First-principles data

With r2SCAN meta-GGA, we obtain for orthorhombic Hf3 Mo2 Pd1 (No. 65) a reflectance (450 nm) of 44 %, a reflectance (550 nm) of 54 %, a reflectance (633 nm) of 55 % and a reflectance (650 nm) of 56 %.
With r2SCAN meta-GGA, we obtain for Y6Ag5Zn (Cmmm) a reflectance (450 nm) of 35 %, a reflectance (550 nm) of 43 %, a reflectance (633 nm) of 49 % and a reflectance (650 nm) of 51 %.
Calculations on trigonal La1 P2 Zn2 (No. 164) with r2SCAN meta-GGA yield a reflectance (450 nm) of 41 %, a reflectance (550 nm) of 35 %, a reflectance (633 nm) of 31 % and a reflectance (650 nm) of 30 %.
Calculations on monoclinic Pd1 Rh2 Te4 (No. 12) with r2SCAN meta-GGA yield a reflectance (450 nm) of 49 %, a reflectance (550 nm) of 56 %, a reflectance (633 nm) of 61 % and a reflectance (650 nm) of 61 %.
Calculations on tetragonal Sc2 Zn2 Zr1 (No. 127) with r2SCAN meta-GGA yield a reflectance (450 nm) of 42 %, a reflectance (550 nm) of 49 %, a reflectance (633 nm) of 59 % and a reflectance (650 nm) of 61 %.
Calculations on ZrRh2Zn (P4/mmm) with r2SCAN meta-GGA yield a reflectance (450 nm) of 45 %, a reflectance (550 nm) of 50 %, a reflectance (633 nm) of 54 % and a reflectance (650 nm) of 54 %.
Calculations on Zr2CrCo3 (R-3m) with r2SCAN meta-GGA yield a reflectance (450 nm) of 60 %, a reflectance (550 nm) of 60 %, a reflectance (633 nm) of 62 % and a reflectance (650 nm) of 62 %.
With r2SCAN meta-GGA, we obtain for orthorhombic Cu4 Sn4 Sr3 (No. 71) a reflectance (450 nm) of 39 %, a reflectance (550 nm) of 49 %, a reflectance (633 nm) of 50 % and a reflectance (650 nm) of 50 %.
With r2SCAN meta-GGA, we obtain for tetragonal Al4 Fe1 Rh5 (No. 123) a reflectance (450 nm) of 50 %, a reflectance (550 nm) of 48 %, a reflectance (633 nm) of 49 % and a reflectance (650 nm) of 50 %.
With r2SCAN meta-GGA, we obtain for monoclinic N4 Sc2 Ta1 Ti1 (No. 10) a reflectance (450 nm) of 22 %, a reflectance (550 nm) of 65 %, a reflectance (633 nm) of 78 % and a reflectance (650 nm) of 79 %.
With r2SCAN meta-GGA, we obtain for BaCu2Al (P63/mmc) a reflectance (450 nm) of 39 %, a reflectance (550 nm) of 62 %, a reflectance (633 nm) of 68 % and a reflectance (650 nm) of 68 %.
Calculations on monoclinic Bi1 Mg8 Sn2 (No. 12) with r2SCAN meta-GGA yield a reflectance (450 nm) of 71 %, a reflectance (550 nm) of 70 %, a reflectance (633 nm) of 71 % and a reflectance (650 nm) of 70 %.
Calculations on monoclinic Cu1 Pd6 Pt2 (No. 12) with r2SCAN meta-GGA yield a reflectance (450 nm) of 65 %, a reflectance (550 nm) of 73 %, a reflectance (633 nm) of 75 % and a reflectance (650 nm) of 76 %.
Calculations on La5NiSn2 (Pbam) with r2SCAN meta-GGA yield a reflectance (450 nm) of 47 %, a reflectance (550 nm) of 50 %, a reflectance (633 nm) of 51 % and a reflectance (650 nm) of 52 %.
With r2SCAN meta-GGA, we obtain for monoclinic Ge2 Ni1 Zr2 (No. 12) a reflectance (450 nm) of 45 %, a reflectance (550 nm) of 48 %, a reflectance (633 nm) of 52 % and a reflectance (650 nm) of 52 %.
With r2SCAN meta-GGA, we obtain for monoclinic Ag6 Ga2 Mg3 (No. 12) a reflectance (450 nm) of 74 %, a reflectance (550 nm) of 72 %, a reflectance (633 nm) of 72 % and a reflectance (650 nm) of 73 %.
With r2SCAN meta-GGA, we obtain for hexagonal Sb4 Zr5 (No. 193) a reflectance (450 nm) of 41 %, a reflectance (550 nm) of 44 %, a reflectance (633 nm) of 53 % and a reflectance (650 nm) of 54 %.
Calculations on tetragonal Mg1 Pt4 (No. 87) with r2SCAN meta-GGA yield a reflectance (450 nm) of 65 %, a reflectance (550 nm) of 65 %, a reflectance (633 nm) of 65 % and a reflectance (650 nm) of 65 %.
With r2SCAN meta-GGA, we obtain for cubic Ga16 Ir7 Sc6 (No. 225) a reflectance (450 nm) of 44 %, a reflectance (550 nm) of 52 %, a reflectance (633 nm) of 51 % and a reflectance (650 nm) of 51 %.
With r²SCAN+rVV10, we obtain for 2H graphite (carbon) a reflectance (450 nm) of 24 %, a reflectance (550 nm) of 24 %, a reflectance (633 nm) of 25 % and a reflectance (650 nm) of 25 %.
With r2SCAN meta-GGA, we obtain for orthorhombic Al1 Ga1 Y1 (No. 62) a reflectance (450 nm) of 52 %, a reflectance (550 nm) of 52 %, a reflectance (633 nm) of 52 % and a reflectance (650 nm) of 52 %.
With r2SCAN meta-GGA, we obtain for tetragonal Al2 Au1 Sc3 (No. 123) a reflectance (450 nm) of 49 %, a reflectance (550 nm) of 55 %, a reflectance (633 nm) of 57 % and a reflectance (650 nm) of 57 %.
With r²SCAN+rVV10, we obtain for tetragonal ordered SrAg2Sb1.5As0.5 (No. 115) a reflectance (450 nm) of 39 %, a reflectance (550 nm) of 36 %, a reflectance (633 nm) of 30 % and a reflectance (650 nm) of 31 %.
Calculations on CsCl-type silver(I) fluoride with r2SCAN meta-GGA yield a reflectance (450 nm) of 16 %, a reflectance (550 nm) of 15 %, a reflectance (633 nm) of 15 % and a reflectance (650 nm) of 15 %.
Calculations on Sc5RuZn4 (P4/mmm) with r2SCAN meta-GGA yield a reflectance (450 nm) of 47 %, a reflectance (550 nm) of 45 %, a reflectance (633 nm) of 49 % and a reflectance (650 nm) of 49 %.
With r2SCAN meta-GGA, we obtain for orthorhombic Ni1 Sn7 Y3 (No. 38) a reflectance (450 nm) of 60 %, a reflectance (550 nm) of 60 %, a reflectance (633 nm) of 62 % and a reflectance (650 nm) of 62 %.
Calculations on monoclinic Ag3 Zn7 (No. 12) with r2SCAN meta-GGA yield a reflectance (450 nm) of 77 %, a reflectance (550 nm) of 77 %, a reflectance (633 nm) of 78 % and a reflectance (650 nm) of 78 %.
Calculations on NiCuZn2 (P4/mmm) with r2SCAN meta-GGA yield a reflectance (450 nm) of 50 %, a reflectance (550 nm) of 53 %, a reflectance (633 nm) of 47 % and a reflectance (650 nm) of 46 %.
With r2SCAN meta-GGA, we obtain for monoclinic Pt2 Rh3 Ru4 (No. 12) a reflectance (450 nm) of 77 %, a reflectance (550 nm) of 79 %, a reflectance (633 nm) of 80 % and a reflectance (650 nm) of 80 %.
With r2SCAN meta-GGA, we obtain for Hf3Zr4TaN8 (R-3m) a reflectance (450 nm) of 81 %, a reflectance (550 nm) of 90 %, a reflectance (633 nm) of 93 % and a reflectance (650 nm) of 93 %.
Calculations on tetragonal Pd1 Zn2 Zr3 (No. 99) with r2SCAN meta-GGA yield a reflectance (450 nm) of 56 %, a reflectance (550 nm) of 56 %, a reflectance (633 nm) of 53 % and a reflectance (650 nm) of 52 %.
With r2SCAN meta-GGA, we obtain for LaYAuZn (F-43m) a reflectance (450 nm) of 54 %, a reflectance (550 nm) of 47 %, a reflectance (633 nm) of 52 % and a reflectance (650 nm) of 52 %.